gaseous TeMe(SH), name: methyl(sulfanyl)tellurium by binary-encounter-Bethe (BEB) theory on Hartree-Fock orbitals with an ωB97M-V threshold (remark: this method missed its lab check) => maximum total electron-impact ionization cross section 12.3 Å²
gaseous MgCl(NHtBu), name: (tert-butylamido)chloromagnesium by binary-encounter-Bethe (BEB) theory on G0W0 levels//ωB97X-D3(BJ) (remark: this method missed its lab check) => maximum total electron-impact ionization cross section 20.4 Å²
gaseous Ti(OEt)3, name: triethoxotitanium by binary-encounter-Bethe (BEB) theory on G0W0 levels//ωB97X-D3(BJ) (remark: not checked against measurements) => maximum total electron-impact ionization cross section 27.5 Å², position of the maximum in the electron ionisation cross-section 79 eV
gaseous SnCpMe3, name: (cyclopentadienyl)trimethyltin by binary-encounter-Bethe (BEB) theory on G0W0 levels//ωB97X-D3(BJ) (remark: this method missed its lab check) => maximum total electron-impact ionization cross section 26.8 Å²
gaseous AlMe(SiMe3), name: methyl(trimethylsilyl)aluminium by binary-encounter-Bethe (BEB) theory on Hartree-Fock orbitals with an ωB97M-V threshold (remark: this method missed its lab check) => maximum total electron-impact ionization cross section 19.2 Å²
gaseous TaCl4(OSiMe3), name: tetrachloro(trimethylsiloxo)tantalum by binary-encounter-Bethe (BEB) theory on G0W0 levels//ωB97X-D3(BJ) (remark: not checked against measurements) => maximum total electron-impact ionization cross section 32.0 Å², position of the maximum in the electron ionisation cross-section 71 eV
gaseous WCl5(C2H4), name: pentachloro(ethylene)tungsten by binary-encounter-Bethe (BEB) theory on G0W0 levels//ωB97X-D3(BJ) (remark: not checked against measurements) => maximum total electron-impact ionization cross section 28.0 Å², position of the maximum in the electron ionisation cross-section 68 eV
gaseous AlCl2(NEt2), name: dichloro(diethylamido)aluminium by binary-encounter-Bethe (BEB) theory on G0W0 levels//ωB97X-D3(BJ) (remark: this method missed its lab check) => maximum total electron-impact ionization cross section 23.3 Å²
gaseous Ni(CO)3(NCMe), name: (acetonitrile)tricarbonylnickel by binary-encounter-Bethe (BEB) theory on G0W0 levels//ωB97X-D3(BJ) (remark: not checked against measurements) => maximum total electron-impact ionization cross section 20.3 Å², position of the maximum in the electron ionisation cross-section 95 eV
gaseous Ga(OAc)2, name: bis(acetato)gallium by binary-encounter-Bethe (BEB) theory on Hartree-Fock orbitals with an ωB97M-V threshold (remark: this method missed its lab check) => maximum total electron-impact ionization cross section 15.8 Å²
gaseous WO2(NMe2), name: (dimethylamido)dioxotungsten by binary-encounter-Bethe (BEB) theory on G0W0 levels//ωB97X-D3(BJ) (remark: not checked against measurements) => maximum total electron-impact ionization cross section 16.0 Å², position of the maximum in the electron ionisation cross-section 81 eV
gaseous CClBr2, name: dibromochloromethyl radical by binary-encounter-Bethe (BEB) theory on G0W0 levels//ωB97X-D3(BJ) (remark: this method missed its lab check) => maximum total electron-impact ionization cross section 13.7 Å²